Calculations on L10 NiFe (space group P4/mmm) (+1.5% uniaxial strain along [100]) with GGA-PBEsol (remark: doubtful) yield an average Fermi velocity of 4.469 10⁵ m/s.
With N12, we obtain for Zn3Ag (space group I4/mmm) (lattice fixed to that of PdZn3) (remark: doubtful) an average Fermi velocity of 11.19 10⁵ m/s.